[r2SCAN ΔSCF on r2SCAN+rVV10 geometries] amorphous SiO2 with a surface OH density of 4.1 nm⁻², surface O atom (bonded to Si, and to Hf of the adsorbate; accepting an H bond from O; 0.6 Å below the adsorbate-free surface's top heavy atom; one of 2 alike) beside the adsorbed product of the step O-H* + O-Hf(C5H5)(NMe2)2* → (O)2Hf(C5H5)(NMe2)* + HNMe2 (earlier: HfCp(NMe2)3 binds at O-H and loses NMe2 as HNMe2), surface coverage 0.69 nm⁻² (remark: its lab check passed, but had no case like this; one small patch, and a learned potential made the glass; the surface is metastable, as it has a lower form; the product may have lower forms): O 1s binding energy (referenced to the vacuum level of the adsorbate-free surface, calibrated to one measured line) = 537.19 eV, XPS chemical shift of O 1s from the substrate component = -1.02 eV, O 1s XPS shift due to initial-state effects, measured from the substrate's own peak = -0.42 eV, ΔBE_final(O 1s) vs. substrate peak = -0.60 eV